Calculations on Hf incorporated on the Gd sublattice in Heusler GdPd$_{2}$In (sublattice concentration 1/8) with PBEsol+DMFT yield a highest long-lived on-site d-electron moment in the paramagnetic (PM) phase of 0.014 μ_B and a largest instantaneous d-shell moment m$_{inst}$ of 0.743 μ_B.